C14 Be2W (space group P63/mmc); HSE; DOS within ~0.4 eV of EF: 0.181 states/eV per atom